Simulation summary

r²SCAN ΔSCF on r²SCAN+rVV10 geometries run on pristine W(110), surface W atom (bonded to 10 W, and to 3 C of the adsorbate; 0.1 Å above the adsorbate-free surface's top heavy atom) beside intact adsorbed aniline, surface coverage 0.88 nm⁻² (remark: its lab check passed, but had no case like this) finished: W 4f7/2 BE (vs. E_F, one-point calibration to experiment) = 31.20 eV, W 4f7/2 CLS relative to the substrate component = -0.19 eV, W 4f7/2 XPS shift due to initial-state effects, measured from the substrate's own peak = -0.12 eV, W 4f7/2 final-state shift vs. the substrate line = -0.07 eV